Calculated properties

[r2SCAN+rVV10] O-precovered Ru(0001) (θ_O = 0.25 ML, hcp hollows, 2×2) with Cl adsorbed at 15.9 atoms/nm², 1.01 nm² cell (remark: a rebuilt layer, which a real surface needn't reach; from a provisional projection): mean ICOHP of the intact back bonds to O, Ru before the modification (lifted surface Ru bonded to 5 Cl of the added atoms) = -2.82 eV, mean ICOHP of the intact back bonds to O, Ru after the modification (lifted surface Ru bonded to 5 Cl of the added atoms) = -2.80 eV
[HSE06 ΔSCF on r2SCAN+rVV10 geometries] hydroxylated α-Al2O3(0001) surface with 15.3 bridging OH groups per nm², F atom (in a molecule with no bond to the surface; bonded to H; accepting 2 H bonds from O, donating an H bond to O) of intact adsorbed HF, coverage 0.73 per nm² (remark: its lab check passed, but had no case like this): F 1s core-level binding energy (CLBE, from the surface's pre-adsorption vacuum level, aligned to one measured peak) = 689.67 eV
[HSE06-D3(BJ)//r2SCAN+rVV10 with a CCSD(T) cluster correction] α-cristobalite SiO2(101) surface with 4.9 single silanols/nm², etch step (*NH)2(*O)SiF + HF(g) + HF(g) → (*NH)2SiF2 + *OH + HF(g) (HF breaking the Si-O back bond, with a second HF as the proton's relay; NH in place of two of the site's O neighbours), 1.63 nm² cell (remark: r2SCAN+rVV10 missed its lab check on barriers; a higher saddle may lie on the way; the saddle covers only a later part of the step): activation energy from the adsorbed state = 2.26 eV, energy of the transition state with respect to the infinitely separated reactants = 0.98 eV
[r2SCAN on HSE06 geometries] C (space group Fd-3m), (O_C + Sn_C) complex, charge +1, spin 1/2, about Cs symmetry, nucleus: C with 4 C at 1.53 to 1.55 Å, 2.32 Å from the atom with the most spin, mean of 2 alike (remark: in a test radical the isotropic part was over 25% off the all-electron value): carbon-13 contact hyperfine coupling = 42.4 MHz, dipolar ¹³C hyperfine coupling constant T (A∥ = a_iso + 2T) = 5.62 MHz
[PBEsol on rescaled r2SCAN geometries] Cu2Al3 intermetallic (space group P-3m1), free-standing (10-10) nanofilm (thickness 1.14 nm), 10 atomic layers, both faces Al-terminated (remark: this method missed its lab check on elements' work functions): workfunction ϕ = 4.39 eV
[PBEsol ΔSCF on r2SCAN+rVV10 geometries] hydroxylated (0001) surface of wurtzite ZnO with 5.6 bridging OH groups per nm², surface Zn atom (bonded to 3 O, and to O of the adsorbate; 1.4 Å below the adsorbate-free surface's top heavy atom) beside the adsorbed product of the step O-InEt2* + H2O → O-InEt(OH)* + C2H6 (earlier: InEt3 binds at O-H and loses Et as C2H6), coverage 0.92 per nm² (remark: its lab check passed, but had no case like this; the slab has an unscreened polarization field; the slab's own field lowers the top's lines by roughly 0.2 eV against the substrate's; the product may have lower forms): Zn 2p3/2 BE shift from the substrate signal = -0.12 eV
[transition-state theory on rev-vdW-DF2 with r2SCAN+rVV10's prefactor] a single H adatom on bare InAs(110) (remark: the same calculation in r2SCAN+rVV10 missed its lab check on barriers): single-path hopping rate in the second most favorable direction at 25 °C = 0.0090 s⁻¹, single-path hopping rate in the second most favorable direction at 100 °C = 11 s⁻¹, single-path hopping rate in the second most favorable direction at 250 °C = 36000 s⁻¹, single-path hopping rate in the second most favorable direction at 400 °C = 3.4e+06 s⁻¹
[BEEF-vdW on rev-vdW-DF2 geometries] clean palladium (111) surface, ordered monolayer of the carboxylic acid C5H10O2 (R-COOH → RCOO* + ½ H2, R = butyl), 4.36 molecules per nm², 2 per cell (remark: this kind of calculation missed its lab check; r2SCAN+rVV10's magnetism here may be an artefact; such changes were mostly too negative): ΔΦ = -1.04 eV